Calculated properties

DFT (r2SCAN) run on orthorhombic C4CoSc3 (1 0 0) (No. 71), t_film = 5.1 Å finished: density of electronic states g(E) within roughly 0.2 eV on either side of the Fermi level = 0.807 states/eV per atom
rSCAN run on trigonal S2V (No. 164), free-standing 2D crystal, 4-layer finished: density of electronic states g(E) within roughly 0.2 eV on either side of the Fermi level = 0.681 states/eV per atom
DFT (r2SCAN) run on orthorhombic C3Hf2Ti (0 1 0) (No. 71), t_film = 4.5 Å (remark: doubtful: the k-mesh, or the interpolation on it, may be too coarse) finished: density of electronic states g(E) within roughly 0.2 eV on either side of the Fermi level = 0.104 states/eV per atom
PBE+D3(BJ) run on trigonal Te2Zr (No. 164), free-standing 2D crystal, 4-layer finished: density of electronic states g(E) within roughly 0.2 eV on either side of the Fermi level = 0.336 states/eV per atom
DFT (PBEsol) run on B27 SiTi (0 0 1), t_film = 7.4 Å finished: density of electronic states g(E) within roughly 0.2 eV on either side of the Fermi level = 1.004 states/eV per atom
DFT (PBEsol) run on trigonal CuNiSb2 (11-20) (No. 164), t_film = 6.1 Å finished: density of electronic states g(E) within roughly 0.2 eV on either side of the Fermi level = 0.557 states/eV per atom
DFT (PBE) run on orthorhombic NiPdPt2 (1 1 0) (No. 47), t_film = 8.9 Å finished: density of electronic states g(E) within roughly 0.2 eV on either side of the Fermi level = 1.686 states/eV per atom, spin polarization near the Fermi level = -39.41 %, maximum site-projected spin moment = 0.885 μB
optB88-vdW run on rhombohedral As2CdSn (11-20) (No. 166), t_film = 8.0 Å finished: density of electronic states g(E) within roughly 0.2 eV on either side of the Fermi level = 0.452 states/eV per atom
DFT (LDA) run on trigonal HfSe6VZr (No. 156) finished: density of electronic states g(E) within roughly 0.2 eV on either side of the Fermi level = 0.583 states/eV per atom, spin polarization near the Fermi level = 42.74 %, maximum site-projected spin moment = 1.664 μB
DFT (LDA) run on tetragonal Co2NiSi6 (1 0 0) (No. 139), t_film = 5.6 Å (remark: doubtful: the cells may differ in a second way, such as a distortion that only some of them made, so their differences needn't come from the stated change) finished: density of electronic states g(E) within roughly 0.2 eV on either side of the Fermi level = 0.434 states/eV per atom
DFT (LDA) run on hexagonal AlSc3 (0001) (No. 194), t_film = 5.0 Å finished: density of electronic states g(E) within roughly 0.2 eV on either side of the Fermi level = 1.846 states/eV per atom
DFT (PBEsol) run on rock-salt CTa (0 0 1) (No. 225), t_film = 4.5 Å finished: density of electronic states g(E) within roughly 0.2 eV on either side of the Fermi level = 0.353 states/eV per atom
DFT (PBE) run on monoclinic TiW (1 0 0) (No. 11), t_film = 10.9 Å finished: density of electronic states g(E) within roughly 0.2 eV on either side of the Fermi level = 1.278 states/eV per atom
DFT (PBE) run on orthorhombic Bi2Ca (0 1 0) (No. 63), t_film = 8.4 Å (remark: doubtful) finished: density of electronic states g(E) within roughly 0.2 eV on either side of the Fermi level = 0.278 states/eV per atom
DFT (r2SCAN) run on B20 AlPt (No. 198) (remark: doubtful) finished: density of electronic states g(E) within roughly 0.2 eV on either side of the Fermi level = 0.166 states/eV per atom
DFT (PBEsol) run on orthorhombic Si4TiW (1 1 0) (No. 22), t_film = 8.1 Å finished: density of electronic states g(E) within roughly 0.2 eV on either side of the Fermi level = 0.496 states/eV per atom